Calculated properties

With DFT-PBEsol, we obtain for orthorhombic Fe3 Ni1 Pt1 Ti1 (Amm2) (remark: doubtful) a calculated band gap of 0.00 eV.
With MACE-MPA-0 (machine-learned potential), we obtain for tetragonal Lu3 Ni2 Pd1 (P4/mmm) a formation energy of -0.65 eV per atom.
Calculations on rhombohedral Al5 As7 Ga1 In1 (R3m) (on the lattice of InGaAl5P7) with PET-OMAD-S (machine-learned potential) yield a bulk modulus of 106 GPa.
Calculations on CdSnO3 (R-3) (at 10 GPa) with DFT-r2SCAN yield a volume of 12.3 Å³ per atom.
With rev-vdW-DF2, we obtain for tetragonal Te2 V5 (I4/mmm) a density of states within about 0.2 eV of the Fermi level of 1.010 states/eV per atom.
Calculations on C8H26Al2N4 (P-1) (at 6 GPa) with HSE06+D3(BJ) yield an electron effective mass of 1.33 electron masses.
Calculations on tetragonal carbon dioxide (P4₂/mnm) (at 2 GPa) with HSE06+D3 yield an electron effective mass of 0.72 electron masses.
With DFT-PBEsol, we obtain for trigonal As1 Ga3 In1 Sb3 (P3m1) a formation energy of -0.10 eV per atom.
With DFT-r2SCAN, we obtain for Ca2MgAg4In3 (P-4m2) a formation energy of -0.27 eV per atom.
Calculations on monoclinic Ca1 F6 S1 (C2/m) with MS2 (remark: doubtful: it includes the strain energy of another functional's geometry) yield a formation energy of -2.10 eV per atom.
With rVV10, we obtain for triclinic C₁₂H₁₄Cl₄N₄O₂Pt (P1̄) (at 1.5 GPa) a calculated band gap of 1.49 eV.
Calculations on orthorhombic Fe1 Ga1 Ir2 Pd1 Ti2 Zn1 (I2₁2₁2₁) (+2.4% uniaxial strain along [100], other dimensions held) with DFT-HSE06 yield a calculated band gap of 0.00 eV.
With DFT-r2SCAN, we obtain for orthorhombic O8 Sc2 Ta1 V1 (Amm2) an electron effective mass of 1.64 electron masses.
Experiment gives U3O8 (alpha) a formation enthalpy of -3574.8 kJ/mol (298 K). With DFT-PBEsol, we obtain for orthorhombic triuranium octoxide (Cmmm) (started as Cmmm) a formation energy of -3.14 eV per atom.
Calculations on orthorhombic Ce2 Cl5 O2 (Cmmm) with r²SCAN+SOC yield a density of states within about 0.2 eV of the Fermi level of 0.658 states/eV per atom.
Calculations on Cs2La2SSe3 (P3m1) with DFT-r2SCAN yield a lowest optical phonon at the zone centre (negative if imaginary) of 31.53 cm⁻¹.